Computed values

| Compound | Space group | Functional | Remark | Result | measured |
|---|---|---|---|---|---|
| CaTm2Te4 | P2/m | r2SCAN | - | κL along a at 300 K (BTE, r2SCAN) 2.94 W/(m·K); lattice thermal conductivity along the b axis at 300 K (BTE, r2SCAN) 3.66 W/(m·K); lattice contribution to the c-axis thermal conductivity at 300 K from Boltzmann transport theory at the r2SCAN level 2.02 W/(m·K); mean free path above which phonons carry half of the heat at 300 K (Boltzmann transport, r²SCAN) 26.0 nm; isotropic average of the lattice thermal conductivity tensor at 300 K without isotopic disorder (phonon Boltzmann equation, r2SCAN meta-GGA) 2.81 W/(m·K); τ_4ph⁻¹/τ_tot⁻¹ for heat-carrying modes (r2SCAN-BTE, T = 300 K) 7.8 % | - |
| AlCd₂AgS₄ | I-42m | r2SCAN | - | κL along a at 300 K (BTE, r2SCAN) 2.29 W/(m·K); lattice thermal conductivity along the b axis at 300 K (BTE, r2SCAN) 2.29 W/(m·K); lattice contribution to the c-axis thermal conductivity at 300 K from Boltzmann transport theory at the r2SCAN level 2.11 W/(m·K); mean free path above which phonons carry half of the heat at 300 K (Boltzmann transport, r²SCAN) 82.7 nm; isotropic average of the lattice thermal conductivity tensor at 300 K without isotopic disorder (phonon Boltzmann equation, r2SCAN meta-GGA) 2.24 W/(m·K); τ_4ph⁻¹/τ_tot⁻¹ for heat-carrying modes (r2SCAN-BTE, T = 300 K) 28.1 % | - |
| NbScSr₂O₆ | P2₁/c | r2SCAN | - | κL along a at 300 K (BTE, r2SCAN) 3.09 W/(m·K); lattice thermal conductivity along the b axis at 300 K (BTE, r2SCAN) 3.31 W/(m·K); lattice contribution to the c-axis thermal conductivity at 300 K from Boltzmann transport theory at the r2SCAN level 3.19 W/(m·K); mean free path above which phonons carry half of the heat at 300 K (Boltzmann transport, r²SCAN) 13.9 nm; isotropic average of the lattice thermal conductivity tensor at 300 K without isotopic disorder (phonon Boltzmann equation, r2SCAN meta-GGA) 3.21 W/(m·K); τ_4ph⁻¹/τ_tot⁻¹ for heat-carrying modes (r2SCAN-BTE, T = 300 K) 11.9 % | - |
| GaSiO3 | P-31m | r2SCAN | - | κL along a at 300 K (BTE, r2SCAN) 49.70 W/(m·K); lattice thermal conductivity along the b axis at 300 K (BTE, r2SCAN) 49.70 W/(m·K); lattice contribution to the c-axis thermal conductivity at 300 K from Boltzmann transport theory at the r2SCAN level 30.01 W/(m·K); mean free path above which phonons carry half of the heat at 300 K (Boltzmann transport, r²SCAN) 295.7 nm; isotropic average of the lattice thermal conductivity tensor at 300 K without isotopic disorder (phonon Boltzmann equation, r2SCAN meta-GGA) 43.72 W/(m·K); τ_4ph⁻¹/τ_tot⁻¹ for heat-carrying modes (r2SCAN-BTE, T = 300 K) 2.0 % | - |
| MgCu₂GeSe₄ | I-42m | r²SCAN+rVV10 | - | κL along a at 300 K (BTE, r2SCAN) 5.06 W/(m·K); lattice thermal conductivity along the b axis at 300 K (BTE, r2SCAN) 5.06 W/(m·K); lattice contribution to the c-axis thermal conductivity at 300 K from Boltzmann transport theory at the r2SCAN level 4.38 W/(m·K); mean free path above which phonons carry half of the heat at 300 K (Boltzmann transport, r²SCAN) 116.5 nm; isotropic average of the lattice thermal conductivity tensor at 300 K without isotopic disorder (phonon Boltzmann equation, r2SCAN meta-GGA) 4.90 W/(m·K); τ_4ph⁻¹/τ_tot⁻¹ for heat-carrying modes (r2SCAN-BTE, T = 300 K) 17.0 % | - |
| LiGe₂N₃ | Cmc2₁ | r2SCAN | - | κL along a at 300 K (BTE, r2SCAN) 42.02 W/(m·K); lattice thermal conductivity along the b axis at 300 K (BTE, r2SCAN) 53.59 W/(m·K); lattice contribution to the c-axis thermal conductivity at 300 K from Boltzmann transport theory at the r2SCAN level 61.88 W/(m·K); mean free path above which phonons carry half of the heat at 300 K (Boltzmann transport, r²SCAN) 209.2 nm; isotropic average of the lattice thermal conductivity tensor at 300 K without isotopic disorder (phonon Boltzmann equation, r2SCAN meta-GGA) 58.53 W/(m·K); τ_4ph⁻¹/τ_tot⁻¹ for heat-carrying modes (r2SCAN-BTE, T = 300 K) 2.5 % | - |
| chalcopyrite zinc silicon phosphide | I-42d | r²SCAN+rVV10 | - | κL along a at 300 K (BTE, r2SCAN) 28.81 W/(m·K); lattice thermal conductivity along the b axis at 300 K (BTE, r2SCAN) 28.81 W/(m·K); lattice contribution to the c-axis thermal conductivity at 300 K from Boltzmann transport theory at the r2SCAN level 28.69 W/(m·K); mean free path above which phonons carry half of the heat at 300 K (Boltzmann transport, r²SCAN) 526.7 nm; isotropic average of the lattice thermal conductivity tensor at 300 K without isotopic disorder (phonon Boltzmann equation, r2SCAN meta-GGA) 29.82 W/(m·K); τ_4ph⁻¹/τ_tot⁻¹ for heat-carrying modes (r2SCAN-BTE, T = 300 K) 5.9 % | - |
| ilmenite-type lithium metaarsenate | - | r²SCAN+rVV10 | - | κL along a at 300 K (BTE, r2SCAN) 29.38 W/(m·K); lattice thermal conductivity along the b axis at 300 K (BTE, r2SCAN) 29.38 W/(m·K); lattice contribution to the c-axis thermal conductivity at 300 K from Boltzmann transport theory at the r2SCAN level 8.14 W/(m·K); mean free path above which phonons carry half of the heat at 300 K (Boltzmann transport, r²SCAN) 56.5 nm; isotropic average of the lattice thermal conductivity tensor at 300 K without isotopic disorder (phonon Boltzmann equation, r2SCAN meta-GGA) 22.42 W/(m·K); τ_4ph⁻¹/τ_tot⁻¹ for heat-carrying modes (r2SCAN-BTE, T = 300 K) 6.0 % | - |
| rhombohedral bismuth telluride | R-3m | r²SCAN+rVV10 | - | κL along a at 300 K (BTE, r2SCAN) 2.21 W/(m·K); lattice thermal conductivity along the b axis at 300 K (BTE, r2SCAN) 2.21 W/(m·K); lattice contribution to the c-axis thermal conductivity at 300 K from Boltzmann transport theory at the r2SCAN level 0.74 W/(m·K); mean free path above which phonons carry half of the heat at 300 K (Boltzmann transport, r²SCAN) 23.4 nm; isotropic average of the lattice thermal conductivity tensor at 300 K without isotopic disorder (phonon Boltzmann equation, r2SCAN meta-GGA) 1.73 W/(m·K); τ_4ph⁻¹/τ_tot⁻¹ for heat-carrying modes (r2SCAN-BTE, T = 300 K) 8.8 % | thermal conductivity 1.5 W/(m K) (in the basal plane, 300 K, lattice part), thermal conductivity 1.29 W/(m K) (single crystal, along c) |
| AlYGeO₅ | Pbam | r2SCAN | - | κL along a at 300 K (BTE, r2SCAN) 9.27 W/(m·K); lattice thermal conductivity along the b axis at 300 K (BTE, r2SCAN) 11.20 W/(m·K); lattice contribution to the c-axis thermal conductivity at 300 K from Boltzmann transport theory at the r2SCAN level 12.22 W/(m·K); mean free path above which phonons carry half of the heat at 300 K (Boltzmann transport, r²SCAN) 68.5 nm; isotropic average of the lattice thermal conductivity tensor at 300 K without isotopic disorder (phonon Boltzmann equation, r2SCAN meta-GGA) 11.03 W/(m·K); τ_4ph⁻¹/τ_tot⁻¹ for heat-carrying modes (r2SCAN-BTE, T = 300 K) 2.8 % | - |
| barium zincate (BaZnO₂) | P3₁21 | r2SCAN | - | κL along a at 300 K (BTE, r2SCAN) 2.70 W/(m·K); lattice thermal conductivity along the b axis at 300 K (BTE, r2SCAN) 2.70 W/(m·K); lattice contribution to the c-axis thermal conductivity at 300 K from Boltzmann transport theory at the r2SCAN level 3.13 W/(m·K); mean free path above which phonons carry half of the heat at 300 K (Boltzmann transport, r²SCAN) 41.2 nm; isotropic average of the lattice thermal conductivity tensor at 300 K without isotopic disorder (phonon Boltzmann equation, r2SCAN meta-GGA) 2.85 W/(m·K); τ_4ph⁻¹/τ_tot⁻¹ for heat-carrying modes (r2SCAN-BTE, T = 300 K) 10.0 % | - |
| In₅CsS₈ | C2/m | r²SCAN+rVV10 | - | κL along a at 300 K (BTE, r2SCAN) 0.71 W/(m·K); lattice thermal conductivity along the b axis at 300 K (BTE, r2SCAN) 1.31 W/(m·K); lattice contribution to the c-axis thermal conductivity at 300 K from Boltzmann transport theory at the r2SCAN level 0.72 W/(m·K); mean free path above which phonons carry half of the heat at 300 K (Boltzmann transport, r²SCAN) 4.4 nm; isotropic average of the lattice thermal conductivity tensor at 300 K without isotopic disorder (phonon Boltzmann equation, r2SCAN meta-GGA) 0.92 W/(m·K); τ_4ph⁻¹/τ_tot⁻¹ for heat-carrying modes (r2SCAN-BTE, T = 300 K) 23.6 % | - |
| rhombohedral gallium fluoride | - | r2SCAN | - | κL along a at 300 K (BTE, r2SCAN) 10.00 W/(m·K); lattice thermal conductivity along the b axis at 300 K (BTE, r2SCAN) 10.00 W/(m·K); lattice contribution to the c-axis thermal conductivity at 300 K from Boltzmann transport theory at the r2SCAN level 15.35 W/(m·K); mean free path above which phonons carry half of the heat at 300 K (Boltzmann transport, r²SCAN) 24.8 nm; isotropic average of the lattice thermal conductivity tensor at 300 K without isotopic disorder (phonon Boltzmann equation, r2SCAN meta-GGA) 11.82 W/(m·K); τ_4ph⁻¹/τ_tot⁻¹ for heat-carrying modes (r2SCAN-BTE, T = 300 K) 7.1 % | - |
| chalcopyrite ZnGeAs2 | I-42d | r2SCAN | - | κL along a at 300 K (BTE, r2SCAN) 19.33 W/(m·K); lattice thermal conductivity along the b axis at 300 K (BTE, r2SCAN) 19.33 W/(m·K); lattice contribution to the c-axis thermal conductivity at 300 K from Boltzmann transport theory at the r2SCAN level 20.07 W/(m·K); mean free path above which phonons carry half of the heat at 300 K (Boltzmann transport, r²SCAN) 214.1 nm; isotropic average of the lattice thermal conductivity tensor at 300 K without isotopic disorder (phonon Boltzmann equation, r2SCAN meta-GGA) 20.19 W/(m·K); τ_4ph⁻¹/τ_tot⁻¹ for heat-carrying modes (r2SCAN-BTE, T = 300 K) 8.5 % | thermal conductivity 0.11 W/(cm K) (300 K) |
| Ca2AgCoN2 | Pmmm | r2SCAN | without scattering by spins | κL along a at 300 K (BTE, r2SCAN) 14.78 W/(m·K); lattice thermal conductivity along the b axis at 300 K (BTE, r2SCAN) 4.76 W/(m·K); lattice contribution to the c-axis thermal conductivity at 300 K from Boltzmann transport theory at the r2SCAN level 1.96 W/(m·K); isotropic average of the lattice thermal conductivity tensor at 300 K without isotopic disorder (phonon Boltzmann equation, r2SCAN meta-GGA) 7.20 W/(m·K); lattice thermal conductivity along the most conductive direction at 300 K (BTE, r2SCAN) 14.78 W/(m·K) | - |
| SnP2S6 | R3 | r²SCAN+rVV10 | - | κL along a at 300 K (BTE, r2SCAN) 7.57 W/(m·K); lattice thermal conductivity along the b axis at 300 K (BTE, r2SCAN) 7.57 W/(m·K); lattice contribution to the c-axis thermal conductivity at 300 K from Boltzmann transport theory at the r2SCAN level 1.52 W/(m·K); mean free path above which phonons carry half of the heat at 300 K (Boltzmann transport, r²SCAN) 75.4 nm; isotropic average of the lattice thermal conductivity tensor at 300 K without isotopic disorder (phonon Boltzmann equation, r2SCAN meta-GGA) 5.62 W/(m·K); τ_4ph⁻¹/τ_tot⁻¹ for heat-carrying modes (r2SCAN-BTE, T = 300 K) 6.6 % | - |